r2SCAN run on CaNi6Sb4 in P-6m2 finished: volume = 16.4 A^3/atom
r2SCAN run on rhombohedral Sr3Rh7Zn2 in R-3m, #166 finished: volume = 18.1 A^3/atom
r2SCAN run on Na2AcCrH8 in P-3m1 finished: volume = 11.6 A^3/atom
r2SCAN+rVV10 run on monoclinic Ca2Ag2BiSb in Pm, #6 finished: volume = 26.4 A^3/atom
r2SCAN run on orthorhombic Sc2PdZn5 in Cmcm, #63 finished: volume = 16.7 A^3/atom
r2SCAN+U run on rhombohedral Rb2U3PuO12 in R-3m, #166 finished: volume = 19.8 A^3/atom
r2SCAN run on tetragonal Pt2AgGa in P4/mmm, #123 finished: volume = 15.4 A^3/atom
r2SCAN+U run on Sr2VO(AsO4)2 in Cc finished: volume = 13.0 A^3/atom